First-principles data

Ge(100) (2×1) reconstructed surface with every dimer atom capped by one H, reaction MoCl5 → MoCl4* + Cl*, 1.28 nm² cell
functional: HSE06-D3(BJ)//r2SCAN+rVV10
remark: r2SCAN+rVV10 missed its lab check on barriers; a lower path may exist
transition-state energy (relative to the separated reactants): -0.21 eV

clean TiN (100) facet, reaction C6H13S* + H2 → HexSH + H* at a full inhibitor layer of hexanethiol (bound by HexSH → C6H13S* + ½ H2; 5.6 per nm²), 1.78 nm² cell
functional: optB88-vdW//r2SCAN+rVV10
remark: r2SCAN+rVV10 missed its lab check on layers' densities and losses; a higher saddle may lie on the way
transition-state energy (relative to the separated reactants): 1.14 eV
largest barrier from a minimum on the path itself: 0.70 eV

bare Cu(111), reaction [C4H9S]* + Ru(PhEt)(Et-chd) → [C4H9S]Ru(PhEt)* + Et-chd (Ru(PhEt)(Et-chd) = (1-ethyl-1,4-cyclohexadiene)(ethylbenzene)ruthenium) at a full inhibitor layer of butanethiol (bound by BuSH → C4H9S* + ½ H2; 6.1 per nm²), 1.48 nm² cell, gas at 10 Pa
functional: transition-state theory on r2SCAN+rVV10
remark: not checked against measurements; from a constrained structure, not a true saddle; its electronic state is in doubt; with estimated vibrations
log10 of the prefactor of the reaction from the adsorbed state in s⁻¹ (250 °C): 15.9
log10 of the rate constant of the reaction from the adsorbed state in s⁻¹ (250 °C): -57.8

hydroxylated monoclinic ZrO2(-111) (4.5 bridging OH per nm²) bearing the product of O-H* + MoOCl4 → O-MoOCl3* + HCl, reaction MoOCl3* + H2 → MoHOCl2* + HCl, 1.33 nm² cell, gas at 10 Pa
functional: transition-state theory on HSE06-D3(BJ)//r2SCAN+rVV10
remark: not checked against measurements
Arrhenius activation energy of the reaction from the adsorbed state (250 °C): 1.21 eV
log10 of the rate constant of the reaction from the adsorbed state in s⁻¹ (250 °C): -0.1
log10 of the reverse rate constant in s⁻¹ (250 °C): 9.5
log10 of the reaction probability per collision (250 °C): -13.2